First-principles data

## iridium cobalt nickel silicide Ir<sub>2</sub>CoNi<sub>5</sub>Si<sub>8</sub> (Pm), +1% axial strain in the [010] direction
GGA-PBE results
density of electronic states g(E) within roughly 0.4 eV on either side of the Fermi level: 0.321 states/eV per atom
strain energy: 0.338 meV/atom
uniaxial stress (tension positive): 0.808 GPa

## trogtalite (cobalt diselenide), +2% axial strain in the [111] direction
r²SCAN results
density of electronic states g(E) within roughly 0.4 eV on either side of the Fermi level: 0.717 states/eV per atom

## hafnium tantalum oxide HfTa<sub>3</sub>O<sub>8</sub> (Pmmm), -4.5% axial strain in the [010] direction
PBE+rVV10L results
density of electronic states g(E) within roughly 0.4 eV on either side of the Fermi level: 0.442 states/eV per atom

## tantalum vanadium sulfide Ta<sub>3</sub>VS<sub>10</sub> (P4mm), at a pressure of 1 GPa
GGA-PBE results
density of electronic states g(E) within roughly 0.4 eV on either side of the Fermi level: 0.471 states/eV per atom
near-E<sub>F</sub> spin polarization: 18.42 %

## tungsten titanium oxide WTi<sub>3</sub>O<sub>8</sub> (C222), under biaxial strain of +1.5% in the (010) plane
GGA-PBEsol results
remark: doubtful: the average over energy may be far from the value at the Fermi level itself, and can even change the other way
density of electronic states g(E) within roughly 0.4 eV on either side of the Fermi level: 0.502 states/eV per atom
near-E<sub>F</sub> spin polarization: 25.72 %

## Si<sub>11</sub>C (Pm), under biaxial strain of +1% in the (001) plane
GGA-PBE results
density of electronic states g(E) within roughly 0.4 eV on either side of the Fermi level: 0.065 states/eV per atom
strain energy: 2.365 meV/atom
⟨σ<sub>∥</sub>⟩ (tension positive): 2.071 GPa

## Zr2GeSiS8 (Pmmm)
GGA-PBEsol results
density of electronic states g(E) within roughly 0.4 eV on either side of the Fermi level: 0.237 states/eV per atom

## W<sub>3</sub>ZrS<sub>6</sub>Se<sub>2</sub> (Imm2)
GFN1-xTB (tight binding) results
density of electronic states g(E) within roughly 0.4 eV on either side of the Fermi level: 0.341 states/eV per atom

## rubidium-intercalated graphite (RbC<sub>8</sub>), +1.2% axial strain in the [010] direction
revPBE+D3(BJ) results
remark: doubtful
density of electronic states g(E) within roughly 0.4 eV on either side of the Fermi level: 0.185 states/eV per atom

## mercury bismuth oxide HgBi<sub>2</sub>O<sub>6</sub> (P4<sub>2</sub>/mnm)
revTPSS results
remark: doubtful
density of electronic states g(E) within roughly 0.4 eV on either side of the Fermi level: 0.221 states/eV per atom

## Ru-Mo compound Ru<sub>11</sub>Mo (Pmm2), +1% axial strain in the [100] direction
MS2 results
density of electronic states g(E) within roughly 0.4 eV on either side of the Fermi level: 0.794 states/eV per atom
strain energy: 2.102 meV/atom
uniaxial stress (tension positive): 4.912 GPa

## Hf<sub>2</sub>Zr<sub>4</sub>C<sub>3</sub>N<sub>3</sub> (C2/m)
GGA-PBE results
density of electronic states g(E) within roughly 0.4 eV on either side of the Fermi level: 0.250 states/eV per atom

## hafnium tantalum molybdenum carbide HfTaMoC<sub>3</sub> (P3m1)
PBEsol+SOC results
density of electronic states g(E) within roughly 0.4 eV on either side of the Fermi level: 0.391 states/eV per atom

## tungsten molybdenum vanadium sulfide WMo<sub>2</sub>VS<sub>8</sub> (Pmm2)
rev-vdW-DF2 results
density of electronic states g(E) within roughly 0.4 eV on either side of the Fermi level: 0.240 states/eV per atom

## titanium vanadium oxide TiVO<sub>4</sub> (P-42<sub>1</sub>m), +1.5% axial strain in the [110] direction
GGA-PBEsol results
density of electronic states g(E) within roughly 0.4 eV on either side of the Fermi level: 0.389 states/eV per atom
near-E<sub>F</sub> spin polarization: 80.84 %
maximum local spin moment: 0.783 Bohr magnetons
strain energy: 2.499 meV/atom
uniaxial stress (tension positive): 5.410 GPa

## MnFe2Ni9 (P4/mmm), +1% biaxial strain in the (001) plane
WC results
density of electronic states g(E) within roughly 0.4 eV on either side of the Fermi level: 0.789 states/eV per atom
near-E<sub>F</sub> spin polarization: -36.29 %
maximum local spin moment: 3.307 Bohr magnetons

## PdNi2 (Immm), spins alternating (010) planes
GGA-PBEsol results
remark: doubtful
density of electronic states g(E) within roughly 0.4 eV on either side of the Fermi level: 2.079 states/eV per atom

## Ge<sub>5</sub>C<sub>7</sub> (P3m1), under biaxial strain of -3% in the (0001) plane
r²SCAN+SOC results
density of electronic states g(E) within roughly 0.4 eV on either side of the Fermi level: 0.137 states/eV per atom

## Ti8Si5Ge3 (Pm), +2% uniaxial strain along [010]
GGA-PBE results
density of electronic states g(E) within roughly 0.4 eV on either side of the Fermi level: 0.700 states/eV per atom
strain energy: 2.055 meV/atom
uniaxial stress (tension positive): 1.417 GPa

## ZrTaWC3 (P-3m1), -0.8% uniaxial strain along [1-100]
GGA-PBEsol results
density of electronic states g(E) within roughly 0.4 eV on either side of the Fermi level: 0.325 states/eV per atom
strain energy: 1.087 meV/atom
uniaxial stress (tension positive): -3.651 GPa

## FePt2Ni9 (P4/mmm), +3% biaxial strain in the (110) plane, other dimensions held
LDA (VWN) results
density of electronic states g(E) within roughly 0.4 eV on either side of the Fermi level: 1.369 states/eV per atom
near-E<sub>F</sub> spin polarization: -50.91 %
maximum local spin moment: 2.853 Bohr magnetons

## niobium molybdenum nitride NbMo<sub>5</sub>N<sub>6</sub> (C2/m), +3% axial strain in the [001] direction
GGA-PBEsol results
density of electronic states g(E) within roughly 0.4 eV on either side of the Fermi level: 0.451 states/eV per atom
strain energy: 16.96 meV/atom
uniaxial stress (tension positive): 17.94 GPa

## TiSeTe (Pm), on the lattice of MoSeTe
r²SCAN+rVV10 results
density of electronic states g(E) within roughly 0.4 eV on either side of the Fermi level: 0.400 states/eV per atom

## MgBi2O5 (Cmcm), at 6 GPa
GGA-PBEsol results
density of electronic states g(E) within roughly 0.4 eV on either side of the Fermi level: 0.283 states/eV per atom

## W<sub>8</sub>SiCN<sub>6</sub> (Fmm2)
GGA-PBEsol results
density of electronic states g(E) within roughly 0.4 eV on either side of the Fermi level: 0.424 states/eV per atom

## Mn<sub>2</sub>AsCl (P4mm), under biaxial strain of -1.2% in the (001) plane
GGA-PBE results
remark: doubtful
density of electronic states g(E) within roughly 0.4 eV on either side of the Fermi level: 0.269 states/eV per atom

## tantalum tin sulfide Ta<sub>3</sub>SnS<sub>6</sub> (P6<sub>3</sub>/mcm), under biaxial strain of +1% in the (11-20) plane
GGA-PBE results
density of electronic states g(E) within roughly 0.4 eV on either side of the Fermi level: 0.256 states/eV per atom

## γ′-Fe4C (Pm-3m), no spin
DFT-LDA results
density of electronic states g(E) within roughly 0.4 eV on either side of the Fermi level: 2.083 states/eV per atom

## ruthenium cobalt nickel silicide RuCoNi<sub>2</sub>Si<sub>8</sub> (P2/m), -3% (001) biaxial strain, out-of-plane dimension fixed
GGA-PBE results
density of electronic states g(E) within roughly 0.4 eV on either side of the Fermi level: 0.226 states/eV per atom

## Ga<sub>5</sub>AlN<sub>3</sub>Sb<sub>3</sub> (Pm)
r²SCAN results
density of electronic states g(E) within roughly 0.4 eV on either side of the Fermi level: 0.119 states/eV per atom

## ordered Mg<sub>7</sub>Al<sub>0.5</sub>Ga<sub>0.5</sub> (Amm2), shear strain of +4.5% between the [100] and [001] directions
GGA-PBEsol results
density of electronic states g(E) within roughly 0.4 eV on either side of the Fermi level: 0.385 states/eV per atom
stress in shear: 0.598 GPa

## Mn-Fe-Ni compound Mn<sub>6</sub>FeNi<sub>7</sub> (P4/mmm), under biaxial strain of -1.5% in the (001) plane
GGA-PBE results
density of electronic states g(E) within roughly 0.4 eV on either side of the Fermi level: 0.852 states/eV per atom
near-E<sub>F</sub> spin polarization: -52.25 %
maximum local spin moment: 3.530 Bohr magnetons
⟨σ<sub>∥</sub>⟩ (tension positive): 0.353 GPa